{"compound": "AgAu₄Y", "space_group": "F4̄3m", "system": "neutral vacancy on the Ag sublattice, 24-atom simulation cell, with respect to the elemental phases", "method": "PBEsol", "E_f [eV]": 0.73}
{"compound": "RbS₂Tm", "space_group": "R3̄m", "system": "neutral vacancy on the Tm sublattice, 28-atom simulation cell, with respect to the elemental phases", "method": "PBEsol", "E_f [eV]": 8.36}
{"compound": "CaCl₃Cs", "space_group": "Cmmm", "system": "neutral interstitial Li, (110) biaxial strain ε = -1.5% (indexed on the ordered crystal's axes), 30 atoms per cell, elemental reference states", "method": "r2SCAN", "remark": "doubtful: it includes the strain energy of another functional's geometry", "E_f [eV]": 2.07}
{"compound": "CdHg₅Te₆", "space_group": "P31m", "system": "neutral vacancy on the Hg sublattice (site 1 of 2), 36-atom simulation cell, with respect to the elemental phases", "method": "PET-OMAD-S (machine-learned potential)", "E_f [eV]": 1.39}
{"compound": "LiMg₁₄Sn", "space_group": "Amm2", "system": "neutral vacancy on the Mg sublattice (site 6 of 7), 32-atom simulation cell, with respect to the elemental phases", "method": "PET-MAD-S 1.6 (machine-learned potential)", "E_f [eV]": 0.87}
{"compound": "AsMgNa", "space_group": "P4/nmm", "system": "neutral antisite Mg on the Na sublattice, (001) biaxial strain ε = -2.4%, 24-atom cell, relative to the pure elements", "method": "PBE", "E_f [eV]": 1.12}
{"compound": "BGaSb₂", "space_group": "R3m", "system": "neutral vacancy on the Ga sublattice, 28-atom simulation cell, with respect to the elemental phases", "method": "MACE-MPA-0 (machine-learned potential)", "E_f [eV]": 0.25}
{"compound": "Zn6SSe3Te2", "space_group": "P3m1", "system": "neutral Te vacancy (site 1 of 2), 36-atom cell, from the pure elements", "method": "PBE", "E_f [eV]": 2.41}
{"compound": "MoNbW", "space_group": "P3m1", "system": "neutral antisite Mo on the Nb sublattice, 27-atom simulation cell, with respect to the elemental phases", "method": "PBEsol", "E_f [eV]": 0.12}
{"compound": "ordered Ga₀.₅Al₁.₅O₃", "space_group": "R3", "system": "neutral antisite Ga on the Al sublattice (site 2 of 3), 70-atom simulation cell, with respect to the elemental phases", "method": "r2SCAN", "E_f [eV]": 3.17}
{"compound": "Al₂NP", "space_group": "R3̄m", "system": "neutral vacancy on the Al sublattice, 28-atom simulation cell, with respect to the elemental phases", "method": "PBEsol", "E_f [eV]": -1.21}
{"compound": "Ca₃F₈Pb", "space_group": "P4/mmm", "system": "neutral F interstitial, 24-atom simulation cell, with respect to the elemental phases", "method": "r2SCAN", "remark": "doubtful: it includes the strain energy of another functional's geometry", "E_f [eV]": -0.68}